We ran r2SCAN on NbFeC2 in R-3m and found that its magnetic moment is 0.00 μB per atom. We ran r2SCAN on Ta3Fe2Si in Cmcm (remark: the magnetic order is undecided) and found that its magnetic moment is 0.00 μB per atom. We ran r2SCAN+U+rVV10 on hexagonal FeInO3 and found that its magnetic moment is 0.00 μB per atom. When K2CaSc2Te5 in R3m is calculated with r2SCAN, the magnetic moment is 0.00 μB per atom. When Ba2ZnCoO4 in P3121 is calculated with r2SCAN+U, the magnetic moment is 0.00 μB per atom. We ran r2SCAN on CaTcO3 in R-3c and found that its magnetic moment is 0.00 μB per atom. We ran r2SCAN on Mo9Si in C2/m and found that its magnetic moment is 0.00 μB per atom. We ran r2SCAN+U on Fe3ScO6 in Pna21 and found that its magnetic moment is 0.00 μB per atom. We ran r2SCAN+rVV10 on GaHfSbO6 in P21212 and found that its magnetic moment is 0.00 μB per atom. We ran r2SCAN on SrHfSnS5 in P21/c and found that its magnetic moment is 0.00 μB per atom. We ran r2SCAN+rVV10 on Ga2O(CN2)2 in Cm and found that its magnetic moment is 0.00 μB per atom. We ran r2SCAN+rVV10 on LuScCl4 in P-3m1 (remark: the magnetic order is undecided) and found that its magnetic moment is 0.00 μB per atom. When FeSe in I-4m2 is calculated with r2SCAN+rVV10, the magnetic moment is 0.00 μB per atom. When TiW in Pm-3m is calculated with r2SCAN, the magnetic moment is 0.00 μB per atom. We ran r2SCAN on Cs2Hg(TeO3)2 in C2/m and found that its magnetic moment is 0.00 μB per atom. We ran r2SCAN+rVV10 on SnMoO5 in C2/m and found that its magnetic moment is 0.00 μB per atom. We ran r2SCAN+U on Ni2Rh2O5 in P-3 and found that its magnetic moment is 0.00 μB per atom. When La3ScGe3 in P21/c is calculated with r2SCAN, the magnetic moment is 0.00 μB per atom. When Ge3As6S in P4/mmm is calculated with r2SCAN+rVV10, the magnetic moment is 0.00 μB per atom. When MgNi5As4 in Amm2 is calculated with r2SCAN+rVV10, the magnetic moment is 0.00 μB per atom. When Ti2GeWN6 in P-1 is calculated with r2SCAN (remark: the magnetic order is undecided), the magnetic moment is 0.02 μB per atom. When MgTcCN in R3m is calculated with r2SCAN, the magnetic moment is 0.00 μB per atom. We ran r2SCAN+U on CrTaO4 in I41md and found that its magnetic moment is 0.00 μB per atom. When V2Cr2GaAl in P3m1 is calculated with r2SCAN, the magnetic moment is 0.31 μB per atom. When Mg5V3O8 in Cmcm is calculated with r2SCAN+U, the magnetic moment is 0.00 μB per atom. We ran r2SCAN+rVV10 on CsYMo2O8 in Pccm and found that its magnetic moment is 0.00 μB per atom. When ordered YIn0.25Al0.75 in P4/mmm is calculated with r2SCAN, the magnetic moment is 0.00 μB per atom. We ran r2SCAN+rVV10 on TiSe2 in R-3m and found that its magnetic moment is 0.00 μB per atom. We ran r2SCAN+rVV10 on Hg3BeS4 in R-3 and found that its magnetic moment is 0.00 μB per atom. We ran r2SCAN on V2CuSn in P4/mmm and found that its magnetic moment is 0.00 μB per atom. When ZrAsF in P213 is calculated with r2SCAN+rVV10, the magnetic moment is 0.00 μB per atom. When Mo5N4 in P63/mmc is calculated with r2SCAN, the magnetic moment is 0.00 μB per atom.